Calculated properties

Lu2TaN3O (Immm)
functional: BEEF-vdW
harmonic average of the effective mass of holes over crystal directions: 0.272 m_e

tetragonal Am2O2BrCl (P4mm), biaxial ε∥ = +2%, (100) plane
functional: PBEsol
remark: doubtful
average DOS within approximately ±0.2 eV of the Fermi level: 1.652 states/eV per atom
electron spin polarization in an energy window around EF: 100 %

tetragonal HfZrTi2Mn2Ru2 (P-4m2)
functional: PBEsol
elastic-constant Debye temperature TD: 397.3 K

GeSb2Te4, nanosheet, uniaxial ε = +2% along the shortest lattice translation
functional: r2SCAN
remark: doubtful
ionization potential: 5.20 eV

orthorhombic Lu2Sc6SbAs7 (Imm2), -1% uniaxial strain parallel to [010]
functional: SG4
atomic volume: 20.8 A^3/atom

monoclinic YNbSe4 (C2/c)
functional: r2SCAN
remark: doubtful: the gap is so narrow that the bands may be crossed or inverted
theoretical minimum vertical band gap: 0.365 eV

L12 TiPt3, [001] axis strained by +1%, remaining dimensions unchanged
functional: HSE06
elastic strain energy: 1.694 meV atom⁻¹
applied uniaxial stress (σ > 0 for tension): 3.699 GPa

cubic Laves phase TaCo2
functional: LDA
average DOS within approximately ±0.2 eV of the Fermi level: 1.656 states/eV per atom
largest local magnetic moment (spin contribution): 0.000 μ_B

tetragonal CsInSe (P4/nmm)
functional: HSE06
theoretical band gap: 1.04 eV

rhombohedral ZnMoO3 (R3c)
functional: optB86b-vdW+U
theoretical band gap: 0.00 eV

rhombohedral Mn2O3 (R-3), biaxial ε∥ = -1%, (0001) plane
functional: r2SCAN
total magnetic moment per atom: 1.60 Bohr magnetons per atom

monoclinic Rh3Co4Ni (Pm), +4.5% shear, axes [100] and [010]
functional: SevenNet-l3i5 (machine-learned potential)
elastic strain energy: 6.093 meV atom⁻¹
shearing stress: 3.509 GPa

monoclinic PbAl2O4 (P21/m)
functional: r2SCAN
me*: 0.90 m_e

MoNi5Si6 (P4mm)
functional: HSE12s+SOC
theoretical band gap: 0.00 eV

monoclinic Ta4ReS10 (Cm), using the Ta4ReSe10 cell parameters
functional: rVV10
total magnetic moment per atom: 0.05 Bohr magnetons per atom

Mn4GeTe5 (R-3m)
functional: PBEsol
remark: not the ground state; without LO-TO splitting
highest phonon wavenumber at q = 0 (without LO–TO splitting): 174 cm-1